Relaxed structures from a DFT study of Cr on Si's site at the C core of the basal 90° Shockley partial in SiC (P63mc)

They can include metastable forms and reference structures, such as a clean host or a free molecule. Learned potentials proposed many of the starting structures, and made any amorphous part.

The defect in the dipole's cell (C448CrSi447, charge -2, net moment 2 μB), relaxed in r2SCAN:
896
Lattice="19.5304 -20.1947 -1.4829 17.7455 20.1947 1.5496 0 0 12.3107" pbc="T T T"
Si 5.347 -2.24 -0.073
C 19.103 -17.97 -0.014
Si 20.901 -17.347 -0.013
C 20.984 -15.451 0.005
C 15.69 -15.425 0
Si 17.462 -14.803 0.005
Si 22.777 -14.827 0.01
C 17.501 -12.909 0.021
C 22.815 -12.92 0.029
Si 15.736 -12.279 0.021
Si 21.043 -12.286 0.027
Si 26.389 -12.312 0.047
C 10.429 -10.418 0.026
C 15.738 -10.399 0.034
C 21.053 -10.391 0.041
Si 13.964 -9.782 0.034
Si 19.273 -9.761 0.04
Si 24.62 -9.744 0.049
C 8.65 -7.95 0.011
C 13.944 -7.905 0.047
Si 10.423 -7.354 0.038
C 31.814 -5.317 0.035
Si 6.951 -4.824 -0.014
Si 28.181 -4.564 0.04
C 7.037 -2.942 -0.049
C 33.739 -2.812 0.011
C 28.171 -2.593 0.015
Si 31.969 -2.146 -0.001
C 26.4 -10.393 0.051
C 19.252 -7.865 0.054
C 24.617 -7.828 0.059
C 29.973 -7.822 0.052
Si 15.699 -7.262 0.053
Si 21.024 -7.229 0.059
Si 26.401 -7.171 0.061
C 10.421 -5.506 0.056
C 15.65 -5.383 0.07
C 20.97 -5.34 0.074
C 26.385 -5.252 0.072
Si 12.162 -4.837 0.066
Si 17.396 -4.729 0.075
Si 22.739 -4.689 0.08
C 12.134 -2.976 0.09
C 17.287 -2.84 0.091
C 22.62 -2.799 0.101
Si 10.382 -2.454 0.089
Si 15.491 -2.223 0.101
Si 20.794 -2.186 0.096
Si 26.217 -2.063 0.109
C 15.281 -0.34 0.113
C 20.569 -0.304 0.109
Si 18.768 0.32 0.102
C 10.342 -0.633 0.158
C 25.812 -0.221 0.231
Si 13.441 0.256 0.167
Si 24.036 0.365 0.151
C 8.126 -0.458 1.398
C 2.917 -0.317 1.439
C 29.642 -0.19 1.379
Si 4.746 0.289 1.409
Si 18.244 -17.335 1.527
C 23.655 -15.47 1.547
C 18.329 -15.442 1.542
Si 14.832 -14.78 1.541
Si 20.111 -14.813 1.546
Si 7.772 -7.34 1.543
C 7.787 -5.483 1.532
C 4.438 -2.871 1.473
C 31.003 -2.758 1.547
Si 7.895 -2.308 1.498
Si 2.714 -2.212 1.473
Si 34.671 -2.185 1.544
Si 29.211 -2.037 1.524
C 34.884 -0.292 1.516
Si 36.683 0.332 1.525
Si 31.416 0.383 1.47
C 4.932 2.183 1.457
C 31.589 2.275 1.521
Si 6.775 2.765 1.468
Si 33.359 2.879 1.532
Si 28.164 3.012 1.537
C 6.817 4.679 1.504
C 8.635 7.223 1.55
C 12.206 9.779 1.549
Si 10.43 10.442 1.542
C 15.801 12.309 1.535
C 21.105 12.288 1.541
Si 17.586 12.932 1.534
Si 22.878 12.897 1.544
Si 12.242 12.977 1.532
C 17.646 14.824 1.518
C 22.92 14.776 1.526
Si 14.1 15.486 1.514
Si 19.438 15.453 1.515
C 19.555 17.349 1.49
Si 17.812 17.996 1.49
C 14.858 -12.896 1.557
C 20.152 -12.913 1.563
C 25.488 -12.941 1.581
Si 13.091 -12.275 1.557
Si 18.384 -12.284 1.562
Si 23.713 -12.293 1.573
C 13.088 -10.409 1.569
C 18.39 -10.396 1.576
C 23.726 -10.387 1.584
Si 11.313 -9.808 1.567
Si 16.614 -9.767 1.576
Si 21.943 -9.753 1.583
Si 27.292 -9.743 1.593
C 11.304 -7.947 1.576
C 16.59 -7.879 1.59
C 21.929 -7.85 1.596
C 27.297 -7.815 1.598
Si 13.057 -7.301 1.59
Si 18.353 -7.243 1.595
Si 23.708 -7.206 1.6
Si 29.08 -7.164 1.59
C 13.025 -5.433 1.612
C 18.298 -5.358 1.612
C 23.666 -5.309 1.615
C 29.094 -5.231 1.581
Si 9.546 -4.89 1.591
Si 14.758 -4.755 1.614
Si 20.056 -4.713 1.616
Si 30.926 -4.655 1.572
Si 25.447 -4.639 1.618
C 9.568 -3.044 1.629
C 14.662 -2.874 1.636
C 19.936 -2.822 1.633
C 25.349 -2.745 1.646
Si 12.875 -2.251 1.646
Si 18.127 -2.202 1.633
Si 23.486 -2.151 1.644
C 17.92 -0.318 1.643
C 10.444 2.133 1.591
C 15.933 2.197 1.625
C 21.245 2.23 1.624
C 26.428 2.387 1.621
Si 12.267 2.729 1.613
Si 17.694 2.833 1.618
Si 22.986 2.873 1.624
C 12.228 4.66 1.585
C 17.612 4.724 1.597
C 22.92 4.76 1.599
C 28.178 4.866 1.551
Si 8.626 5.287 1.552
Si 14.01 5.321 1.588
Si 19.377 5.363 1.595
Si 24.665 5.426 1.591
Si 29.947 5.446 1.551
C 13.989 7.236 1.57
C 19.338 7.257 1.577
C 24.643 7.299 1.577
C 29.954 7.318 1.566
Si 12.202 7.863 1.563
Si 17.557 7.877 1.573
Si 22.87 7.893 1.577
Si 28.179 7.918 1.567
C 17.551 9.77 1.556
C 22.858 9.767 1.564
Si 15.776 10.407 1.551
Si 21.092 10.399 1.558
Si 26.398 10.381 1.568
C 12.606 -0.413 1.688
C 23.202 -0.278 1.68
Si 16.102 0.301 1.654
Si 21.412 0.337 1.651
Cr 10.276 0.135 1.757
Si 26.632 0.53 1.807
Si 7.339 0.218 2.886
Si 28.817 0.54 2.887
C 7.003 -2.98 3.019
Si 5.319 -2.251 3.014
C 5.512 -0.355 2.969
C 32.249 -0.263 3.019
Si 2.064 0.319 2.99
C 7.634 2.116 3.024
C 2.236 2.212 3.006
Si 4.052 2.825 3.004
Si 5.93 5.334 3.045
C 16.897 17.362 3.033
C 19.102 -17.971 3.065
Si 20.899 -17.347 3.067
C 20.983 -15.451 3.083
C 15.691 -15.425 3.078
Si 17.462 -14.804 3.083
Si 22.776 -14.826 3.089
C 17.5 -12.909 3.098
C 22.815 -12.919 3.108
Si 15.736 -12.279 3.098
Si 21.042 -12.286 3.105
Si 26.388 -12.311 3.126
C 10.429 -10.417 3.103
C 15.737 -10.399 3.112
C 21.053 -10.391 3.118
C 26.399 -10.393 3.129
Si 13.963 -9.782 3.111
Si 19.273 -9.76 3.118
Si 24.62 -9.744 3.126
C 8.649 -7.95 3.087
C 13.944 -7.905 3.126
C 19.252 -7.865 3.132
C 24.617 -7.828 3.137
C 29.974 -7.822 3.13
Si 10.42 -7.349 3.111
Si 15.698 -7.261 3.132
Si 21.024 -7.229 3.136
Si 26.401 -7.171 3.139
C 10.409 -5.499 3.13
C 26.385 -5.252 3.149
C 31.815 -5.316 3.113
Si 6.935 -4.843 3.057
Si 12.136 -4.809 3.147
Si 28.181 -4.564 3.118
C 33.74 -2.812 3.088
C 28.172 -2.593 3.093
Si 31.97 -2.146 3.076
Si 34.038 0.347 3.052
C 34.207 2.239 3.07
C 29.009 2.396 3.059
Si 9.505 2.677 3.121
Si 30.764 2.938 3.064
C 9.515 4.628 3.111
C 14.929 4.704 3.131
C 20.274 4.737 3.137
C 25.545 4.829 3.13
C 30.813 4.815 3.086
Si 11.313 5.286 3.115
Si 16.703 5.347 3.13
Si 22.03 5.38 3.135
Si 27.301 5.461 3.098
C 11.308 7.218 3.102
C 16.669 7.249 3.113
C 21.995 7.268 3.118
C 27.294 7.324 3.105
Si 9.53 7.866 3.09
Si 14.882 7.869 3.106
Si 20.22 7.882 3.114
Si 25.52 7.91 3.113
C 9.537 9.791 3.081
C 14.882 9.771 3.091
C 20.208 9.768 3.098
C 25.512 9.773 3.107
Si 13.104 10.417 3.085
Si 18.439 10.403 3.092
Si 23.74 10.389 3.101
C 13.127 12.329 3.073
C 18.459 12.299 3.076
C 23.743 12.264 3.086
Si 14.92 12.945 3.071
Si 20.237 12.921 3.076
C 14.977 14.84 3.055
C 20.292 14.809 3.058
Si 22.075 15.429 3.057
Si 16.78 15.465 3.053
C 15.648 -5.38 3.15
C 20.97 -5.34 3.152
Si 17.393 -4.727 3.153
Si 22.739 -4.689 3.158
C 12.072 -2.926 3.184
C 17.278 -2.837 3.17
C 22.62 -2.799 3.179
Si 10.303 -2.383 3.219
Si 15.478 -2.217 3.174
Si 20.794 -2.185 3.173
Si 26.218 -2.063 3.186
C 15.247 -0.335 3.199
C 20.569 -0.303 3.187
Si 13.374 0.259 3.199
Si 18.766 0.32 3.179
Si 24.037 0.365 3.228
C 13.225 2.16 3.164
C 18.602 2.214 3.159
C 23.863 2.259 3.167
Si 15.001 2.805 3.155
Si 20.354 2.849 3.158
Si 25.571 2.961 3.158
C 25.814 -0.221 3.309
C 9.716 -0.591 3.595
C 8.215 -0.577 4.281
C 2.892 -0.318 4.537
C 29.642 -0.19 4.456
Si 4.702 0.295 4.51
Si 31.416 0.383 4.547
C 4.915 2.189 4.548
C 18.001 19.891 4.547
Si 18.243 -17.334 4.606
C 23.652 -15.466 4.629
C 18.329 -15.441 4.62
Si 14.832 -14.78 4.619
Si 20.11 -14.813 4.624
C 14.857 -12.896 4.634
C 20.152 -12.913 4.641
Si 13.09 -12.275 4.634
Si 18.383 -12.284 4.64
C 13.088 -10.408 4.646
Si 11.313 -9.807 4.643
C 11.302 -7.944 4.65
Si 7.767 -7.349 4.621
C 7.776 -5.496 4.609
Si 30.926 -4.655 4.649
C 4.426 -2.881 4.559
C 31.004 -2.758 4.625
Si 7.858 -2.403 4.559
Si 2.704 -2.214 4.558
Si 34.67 -2.185 4.623
Si 29.211 -2.037 4.601
C 34.883 -0.292 4.595
Si 36.681 0.331 4.605
C 31.589 2.274 4.598
Si 6.756 2.78 4.554
Si 33.359 2.879 4.61
Si 28.165 3.012 4.614
C 6.81 4.688 4.59
C 28.178 4.866 4.628
Si 8.621 5.288 4.635
Si 29.947 5.446 4.629
C 8.634 7.224 4.63
C 13.99 7.238 4.648
C 29.954 7.318 4.643
Si 12.202 7.862 4.639
Si 17.557 7.877 4.649
Si 28.179 7.918 4.645
C 12.206 9.778 4.626
C 17.55 9.77 4.633
C 22.857 9.767 4.64
Si 10.429 10.442 4.62
Si 15.776 10.406 4.627
Si 21.09 10.397 4.635
Si 26.398 10.381 4.645
C 15.801 12.309 4.612
C 21.101 12.283 4.618
Si 17.585 12.931 4.611
Si 22.873 12.89 4.621
Si 12.242 12.977 4.609
C 17.645 14.823 4.595
C 22.908 14.764 4.603
Si 14.1 15.486 4.591
Si 19.436 15.452 4.593
C 19.553 17.349 4.569
Si 17.81 17.995 4.568
C 25.486 -12.939 4.661
Si 23.712 -12.292 4.651
C 18.39 -10.395 4.654
C 23.725 -10.386 4.662
Si 16.614 -9.767 4.653
Si 21.943 -9.753 4.661
Si 27.292 -9.742 4.671
C 16.591 -7.878 4.668
C 21.93 -7.85 4.673
C 27.297 -7.815 4.675
Si 13.054 -7.296 4.663
Si 18.353 -7.243 4.672
Si 23.708 -7.206 4.678
Si 29.08 -7.163 4.668
C 13.018 -5.424 4.683
C 18.298 -5.357 4.688
C 23.667 -5.309 4.692
C 29.094 -5.231 4.658
Si 9.54 -4.915 4.675
Si 14.751 -4.751 4.689
Si 20.056 -4.712 4.693
Si 25.447 -4.639 4.696
C 9.541 -3.089 4.735
C 14.647 -2.86 4.713
C 19.935 -2.821 4.71
C 25.35 -2.745 4.723
Si 12.857 -2.258 4.727
Si 18.126 -2.2 4.707
Si 23.487 -2.151 4.721
C 17.917 -0.316 4.718
Si 16.097 0.305 4.72
Si 21.415 0.337 4.726
C 10.493 2.093 4.705
C 15.932 2.2 4.698
C 21.246 2.23 4.7
C 26.428 2.387 4.699
Si 12.292 2.762 4.692
Si 17.695 2.834 4.693
Si 22.987 2.874 4.701
C 12.231 4.67 4.665
C 17.612 4.725 4.673
C 22.92 4.761 4.676
Si 14.015 5.326 4.664
Si 19.377 5.363 4.672
Si 24.665 5.426 4.668
C 19.338 7.258 4.654
C 24.643 7.3 4.654
Si 22.87 7.893 4.653
C 12.547 -0.38 4.792
C 23.204 -0.278 4.757
Si 10.671 0.192 4.924
Si 26.633 0.53 4.885
Si 7.463 0.197 5.879
C 5.592 -0.36 6.006
Si 28.817 0.54 5.964
C 19.1 -17.969 6.144
Si 20.897 -17.344 6.146
Si 6.932 -4.857 6.139
C 6.996 -2.992 6.108
Si 5.323 -2.255 6.086
C 32.248 -0.263 6.097
Si 2.055 0.321 6.078
Si 34.037 0.347 6.131
C 7.671 2.105 6.073
C 2.232 2.215 6.089
C 34.207 2.239 6.148
C 29.009 2.396 6.137
Si 4.046 2.83 6.088
Si 30.764 2.938 6.142
Si 5.926 5.339 6.127
C 13.127 12.329 6.15
Si 14.92 12.945 6.148
C 14.977 14.84 6.133
C 20.287 14.805 6.137
Si 22.069 15.421 6.137
Si 16.779 15.465 6.131
C 16.896 17.362 6.112
C 15.69 -15.425 6.155
C 20.982 -15.449 6.162
Si 17.462 -14.803 6.161
Si 22.774 -14.824 6.168
C 17.5 -12.909 6.176
C 22.814 -12.918 6.186
Si 15.736 -12.279 6.176
Si 21.042 -12.285 6.183
Si 26.389 -12.31 6.204
C 10.429 -10.418 6.179
C 15.737 -10.399 6.189
C 21.053 -10.39 6.196
C 26.4 -10.392 6.207
Si 13.963 -9.781 6.187
Si 19.273 -9.76 6.195
Si 24.62 -9.743 6.204
C 8.648 -7.953 6.166
C 13.943 -7.903 6.199
C 19.253 -7.865 6.209
C 24.617 -7.828 6.215
C 29.974 -7.821 6.207
Si 10.421 -7.358 6.19
Si 15.698 -7.26 6.207
Si 21.024 -7.229 6.214
Si 26.401 -7.17 6.217
C 10.414 -5.511 6.21
C 15.647 -5.378 6.224
C 20.971 -5.34 6.228
C 26.385 -5.252 6.227
C 31.815 -5.316 6.191
Si 12.139 -4.817 6.225
Si 17.394 -4.728 6.228
Si 22.74 -4.689 6.235
Si 28.181 -4.564 6.195
C 17.279 -2.836 6.245
C 33.739 -2.812 6.166
C 28.172 -2.594 6.17
Si 15.481 -2.219 6.249
Si 20.796 -2.185 6.249
Si 31.97 -2.146 6.154
C 13.241 2.17 6.243
C 18.604 2.216 6.234
C 23.862 2.259 6.245
Si 9.537 2.69 6.206
Si 15.015 2.814 6.232
Si 20.356 2.85 6.234
Si 25.57 2.961 6.236
C 9.523 4.629 6.189
C 14.933 4.709 6.209
C 20.275 4.738 6.214
C 25.545 4.829 6.208
C 30.813 4.815 6.164
Si 11.317 5.294 6.196
Si 16.707 5.351 6.207
Si 22.031 5.38 6.212
Si 27.301 5.46 6.175
C 11.309 7.221 6.181
C 16.67 7.252 6.191
C 21.996 7.268 6.195
C 27.294 7.324 6.182
Si 9.53 7.868 6.168
Si 14.883 7.871 6.184
Si 20.22 7.882 6.191
Si 25.52 7.91 6.19
C 9.537 9.792 6.159
C 14.882 9.772 6.169
C 20.208 9.767 6.176
C 25.511 9.772 6.185
Si 13.105 10.417 6.162
Si 18.438 10.402 6.17
Si 23.739 10.385 6.178
C 18.457 12.298 6.153
C 23.739 12.258 6.164
Si 20.234 12.918 6.154
C 12.08 -2.933 6.263
C 22.621 -2.799 6.256
Si 10.312 -2.402 6.294
Si 26.218 -2.063 6.264
C 15.251 -0.335 6.268
C 20.572 -0.303 6.261
Si 13.416 0.275 6.299
Si 18.772 0.322 6.25
Si 24.037 0.365 6.306
C 25.814 -0.221 6.387
C 9.883 -0.573 6.599
C 8.3 -0.557 7.303
C 29.641 -0.19 7.534
C 4.434 -2.876 7.636
Si 7.891 -2.391 7.62
Si 2.712 -2.213 7.635
C 2.925 -0.317 7.604
Si 4.756 0.293 7.568
Si 31.415 0.383 7.625
C 4.933 2.186 7.616
Si 6.777 2.767 7.62
Si 17.808 17.995 7.649
C 17.996 19.891 7.632
Si 18.242 -17.333 7.684
C 23.655 -15.468 7.703
C 18.328 -15.441 7.698
Si 14.832 -14.78 7.697
Si 20.109 -14.812 7.703
C 14.858 -12.896 7.712
C 20.151 -12.912 7.719
C 25.487 -12.941 7.736
Si 13.091 -12.276 7.712
Si 18.383 -12.284 7.718
Si 23.713 -12.292 7.729
C 13.089 -10.41 7.723
C 18.39 -10.395 7.731
C 23.726 -10.387 7.74
Si 11.314 -9.811 7.721
Si 16.614 -9.767 7.73
Si 21.943 -9.753 7.738
Si 27.292 -9.741 7.749
C 11.305 -7.95 7.728
C 16.591 -7.878 7.743
Si 7.769 -7.351 7.701
Si 13.056 -7.301 7.74
Si 18.354 -7.243 7.749
Si 29.08 -7.163 7.745
C 7.782 -5.497 7.689
C 29.094 -5.231 7.736
Si 30.926 -4.655 7.727
C 31.003 -2.758 7.703
Si 34.67 -2.185 7.702
Si 29.211 -2.037 7.679
C 34.881 -0.292 7.675
Si 36.678 0.332 7.686
C 31.589 2.275 7.676
Si 33.358 2.879 7.688
Si 28.164 3.012 7.692
C 6.818 4.68 7.662
C 12.237 4.675 7.743
C 28.178 4.866 7.706
Si 8.626 5.29 7.712
Si 14.021 5.331 7.743
Si 19.38 5.364 7.749
Si 24.665 5.426 7.746
Si 29.947 5.445 7.706
C 8.635 7.225 7.706
C 13.992 7.241 7.726
C 19.34 7.258 7.732
C 24.643 7.299 7.732
C 29.954 7.317 7.721
Si 12.203 7.866 7.717
Si 17.559 7.879 7.727
Si 22.87 7.892 7.732
Si 28.179 7.917 7.722
C 12.207 9.78 7.703
C 17.551 9.771 7.711
C 22.857 9.765 7.719
Si 10.43 10.443 7.697
Si 15.776 10.407 7.705
Si 21.089 10.395 7.713
Si 26.398 10.379 7.723
C 15.8 12.309 7.69
C 21.099 12.281 7.696
Si 17.585 12.931 7.689
Si 22.871 12.885 7.699
Si 12.243 12.978 7.687
C 17.644 14.823 7.674
C 22.905 14.759 7.683
Si 14.1 15.486 7.669
Si 19.435 15.451 7.673
C 19.55 17.347 7.652
C 21.929 -7.85 7.751
C 27.297 -7.814 7.753
Si 23.708 -7.205 7.755
C 13.024 -5.429 7.758
C 18.299 -5.357 7.763
C 23.667 -5.309 7.77
Si 9.546 -4.919 7.752
Si 14.756 -4.754 7.766
Si 20.057 -4.713 7.769
Si 25.447 -4.639 7.774
C 9.561 -3.091 7.809
C 14.659 -2.863 7.788
C 19.938 -2.822 7.785
C 25.349 -2.745 7.801
Si 12.874 -2.261 7.805
Si 18.132 -2.202 7.782
Si 23.487 -2.151 7.798
C 17.929 -0.317 7.787
C 23.203 -0.278 7.834
Si 16.122 0.308 7.79
Si 21.414 0.337 7.804
C 10.512 2.09 7.784
C 15.942 2.203 7.773
C 21.245 2.23 7.778
C 26.428 2.387 7.777
Si 12.308 2.769 7.775
Si 17.702 2.837 7.77
Si 22.987 2.873 7.779
C 17.615 4.727 7.75
C 22.92 4.761 7.754
C 12.593 -0.375 7.873
Si 10.715 0.188 8.014
Si 26.632 0.53 7.964
Si 7.517 0.208 8.967
Si 28.816 0.54 9.043
C 5.632 -0.357 9.076
Si 2.073 0.321 9.148
C 7.692 2.109 9.147
C 19.103 -17.969 9.22
Si 20.9 -17.345 9.221
C 15.69 -15.425 9.233
C 20.983 -15.45 9.238
Si 17.462 -14.803 9.239
Si 22.776 -14.826 9.244
C 8.649 -7.953 9.245
Si 6.942 -4.845 9.216
C 7.022 -2.97 9.179
C 33.738 -2.812 9.244
C 28.172 -2.593 9.248
Si 5.341 -2.249 9.161
Si 31.969 -2.146 9.232
C 32.246 -0.262 9.175
Si 34.035 0.348 9.209
C 2.239 2.215 9.163
C 34.206 2.239 9.226
C 29.008 2.396 9.215
Si 4.055 2.827 9.16
Si 30.764 2.938 9.22
C 30.813 4.815 9.242
Si 5.93 5.334 9.201
Si 9.53 7.871 9.245
C 9.538 9.794 9.236
C 14.883 9.773 9.247
Si 13.105 10.418 9.241
Si 18.439 10.403 9.248
C 13.127 12.33 9.228
C 18.458 12.299 9.232
C 23.74 12.258 9.242
Si 14.92 12.945 9.226
Si 20.235 12.918 9.232
C 14.977 14.84 9.212
C 20.29 14.806 9.215
Si 22.072 15.423 9.215
Si 16.779 15.465 9.21
C 16.895 17.361 9.192
C 17.5 -12.909 9.254
C 22.815 -12.92 9.263
Si 15.736 -12.279 9.253
Si 21.042 -12.286 9.261
Si 26.388 -12.309 9.28
C 10.429 -10.418 9.258
C 15.738 -10.4 9.266
C 21.053 -10.391 9.274
C 26.399 -10.391 9.284
Si 13.964 -9.784 9.264
Si 19.273 -9.76 9.273
Si 24.62 -9.743 9.282
C 13.945 -7.907 9.276
C 19.252 -7.865 9.286
C 24.617 -7.827 9.292
C 29.974 -7.821 9.285
Si 10.424 -7.362 9.267
Si 15.699 -7.262 9.284
Si 21.024 -7.229 9.292
Si 26.401 -7.17 9.294
C 10.42 -5.518 9.284
C 15.652 -5.381 9.299
C 20.97 -5.34 9.306
C 26.385 -5.252 9.305
C 31.814 -5.316 9.269
Si 12.147 -4.825 9.302
Si 17.398 -4.73 9.305
Si 22.74 -4.689 9.313
Si 28.181 -4.564 9.273
C 12.099 -2.943 9.335
C 17.29 -2.839 9.32
C 22.62 -2.799 9.334
Si 15.499 -2.221 9.324
Si 20.795 -2.186 9.327
Si 26.218 -2.063 9.342
C 15.298 -0.336 9.332
C 20.571 -0.304 9.339
Si 18.771 0.321 9.33
C 13.26 2.175 9.317
C 18.603 2.215 9.314
C 23.862 2.259 9.323
Si 9.557 2.699 9.281
Si 15.027 2.82 9.311
Si 20.355 2.85 9.313
Si 25.57 2.961 9.314
C 9.529 4.635 9.262
C 14.939 4.714 9.286
C 20.274 4.738 9.293
C 25.545 4.829 9.286
Si 11.322 5.3 9.274
Si 16.711 5.354 9.286
Si 22.031 5.38 9.29
Si 27.301 5.46 9.253
C 11.31 7.225 9.258
C 16.672 7.253 9.268
C 21.996 7.267 9.273
C 27.295 7.324 9.26
Si 14.885 7.873 9.262
Si 20.22 7.882 9.27
Si 25.52 7.909 9.268
C 20.208 9.767 9.255
C 25.512 9.771 9.263
Si 23.739 10.385 9.257
Si 10.337 -2.408 9.366
Si 13.492 0.28 9.359
Si 24.036 0.365 9.384
C 25.813 -0.221 9.465
C 9.941 -0.57 9.647
C 8.359 -0.544 10.406
C 29.64 -0.19 10.612
Si 4.774 0.293 10.643
C 4.444 -2.871 10.709
Si 7.917 -2.374 10.702
Si 2.72 -2.211 10.709
C 2.936 -0.316 10.676
Si 31.414 0.383 10.703
C 4.939 2.186 10.689
Si 6.782 2.763 10.696
C 6.82 4.679 10.735
Si 14.1 15.486 10.747
C 19.555 17.349 10.728
Si 17.812 17.996 10.726
C 18.007 19.892 10.705
Si 18.244 -17.334 10.76
C 23.657 -15.47 10.779
C 18.329 -15.441 10.775
Si 14.832 -14.78 10.775
Si 20.11 -14.813 10.78
C 14.858 -12.896 10.79
C 20.152 -12.913 10.796
C 25.489 -12.942 10.813
Si 13.091 -12.276 10.79
Si 18.384 -12.284 10.796
Si 23.714 -12.293 10.806
C 13.089 -10.409 10.801
C 18.39 -10.396 10.809
C 23.726 -10.387 10.817
Si 11.314 -9.809 10.8
Si 16.614 -9.767 10.808
Si 21.943 -9.753 10.816
Si 27.292 -9.742 10.826
C 11.305 -7.948 10.809
C 16.591 -7.879 10.822
C 21.929 -7.85 10.829
C 27.297 -7.814 10.831
Si 7.768 -7.346 10.779
Si 13.059 -7.306 10.816
Si 18.354 -7.244 10.827
Si 23.708 -7.206 10.833
Si 29.08 -7.164 10.823
C 7.782 -5.491 10.767
C 13.032 -5.44 10.832
C 18.299 -5.358 10.843
C 23.666 -5.309 10.848
C 29.094 -5.231 10.814
Si 9.55 -4.928 10.822
Si 14.764 -4.759 10.843
Si 20.057 -4.713 10.848
Si 30.926 -4.655 10.805
C 31.003 -2.758 10.781
Si 34.67 -2.185 10.778
Si 29.211 -2.037 10.757
C 34.883 -0.292 10.75
Si 36.682 0.333 10.759
C 10.537 2.101 10.844
C 31.588 2.275 10.754
Si 33.358 2.879 10.766
Si 28.164 3.012 10.77
C 12.244 4.682 10.819
C 17.614 4.726 10.83
C 22.92 4.76 10.832
C 28.178 4.866 10.784
Si 8.625 5.297 10.784
Si 14.024 5.334 10.821
Si 19.379 5.364 10.828
Si 24.665 5.426 10.824
Si 29.947 5.446 10.784
C 8.634 7.229 10.78
C 13.994 7.243 10.803
C 19.339 7.258 10.811
C 24.643 7.299 10.81
C 29.954 7.317 10.798
Si 12.204 7.866 10.796
Si 17.559 7.879 10.806
Si 22.87 7.893 10.81
Si 28.179 7.917 10.8
C 12.207 9.781 10.781
C 17.551 9.771 10.79
C 22.857 9.766 10.797
Si 10.43 10.443 10.775
Si 15.776 10.407 10.784
Si 21.09 10.397 10.791
Si 26.398 10.379 10.802
C 15.801 12.309 10.768
C 21.102 12.284 10.774
Si 17.586 12.932 10.768
Si 22.875 12.89 10.777
Si 12.243 12.978 10.765
C 17.646 14.824 10.752
C 22.913 14.767 10.76
Si 19.437 15.453 10.75
Si 25.447 -4.639 10.851
C 9.572 -3.109 10.864
C 14.679 -2.87 10.86
C 19.938 -2.822 10.865
C 25.349 -2.745 10.879
Si 12.904 -2.27 10.873
Si 18.132 -2.203 10.864
Si 23.486 -2.151 10.876
C 12.701 -0.38 10.895
C 17.929 -0.318 10.871
C 23.202 -0.278 10.913
Si 16.119 0.304 10.881
Si 21.412 0.336 10.883
C 15.938 2.2 10.856
C 21.245 2.23 10.857
C 26.428 2.387 10.854
Si 12.322 2.781 10.851
Si 17.699 2.835 10.851
Si 22.986 2.873 10.857
Si 10.899 0.215 10.975
Si 26.631 0.53 11.041
Si 7.548 0.213 12.123
Si 28.816 0.54 12.121
C 5.629 -0.353 12.156
Si 2.07 0.321 12.218
C 7.688 2.12 12.224
C 2.239 2.214 12.237
Si 4.057 2.824 12.234
C 32.248 -0.262 12.252
Si 34.037 0.347 12.285
C 34.207 2.239 12.303
C 29.008 2.396 12.292
Si 9.538 2.707 12.343
Si 30.764 2.938 12.298
C 9.524 4.645 12.326
C 30.813 4.815 12.32
Si 5.932 5.332 12.276
Si 27.3 5.461 12.331
C 11.311 7.224 12.335
C 16.67 7.251 12.347
C 27.295 7.324 12.338
Si 9.53 7.868 12.322
Si 14.884 7.871 12.342
Si 20.22 7.883 12.348
Si 25.52 7.91 12.346
C 9.537 9.793 12.314
C 14.882 9.772 12.325
C 20.209 9.768 12.332
C 25.512 9.772 12.341
Si 13.105 10.417 12.319
Si 18.439 10.404 12.326
Si 23.739 10.387 12.334
C 13.127 12.329 12.306
C 18.46 12.3 12.309
C 23.741 12.261 12.32
Si 14.92 12.945 12.304
Si 20.238 12.921 12.31
C 14.977 14.84 12.289
C 20.294 14.809 12.292
Si 22.077 15.429 12.292
Si 16.779 15.465 12.287
C 16.896 17.362 12.267
C 13.242 2.16 12.401
C 18.602 2.214 12.394
C 23.862 2.259 12.4
Si 15.011 2.809 12.393
Si 20.354 2.849 12.392
Si 25.57 2.961 12.391
C 14.933 4.707 12.365
C 20.274 4.737 12.371
C 25.545 4.829 12.364
Si 11.319 5.296 12.351
Si 16.706 5.349 12.365
Si 22.031 5.379 12.368
C 21.995 7.268 12.351
C 18.005 19.891 13.778
